First-principles data

compound; system; method; remark; log10 uptake rate on W(110) minus log10 uptake rate on HfO2 at 150 °C; log10 uptake rate on W(110) minus log10 uptake rate on HfO2 at 250 °C; log10 uptake rate on W(110) minus log10 uptake rate on HfO2 at 350 °C
W(110) (clean) vs. a-HfO2 (6.7 OH nm⁻²); "initial uptake of tetrakis(dimethylamido)hafnium after the inhibitor benzaldehyde (100 Pa; a layer with a one-molecule gap in each cell wherever it stays), precursor at 10 Pa"; transition-state theory on r²SCAN+rVV10 (no better than guessing on published processes); "this method missed its lab check on sticking probabilities; first steps on ideal surfaces, not a film's selectivity; one patch of a glass that a learned potential made; this approach missed its lab check on selectivity; uptake on W(110) may be too high"; 0.0; 0.0; 0.0